LDA predicts that MoNi3Al2 (P4/mmm, No. 123) has a density of states within about 0.4 eV of the Fermi energy of 0.663 states/eV per atom.
HISS gives AlB2 (P6/mmm, No. 191) a density of states within about 0.4 eV of the Fermi energy of 0.103 states/eV per atom.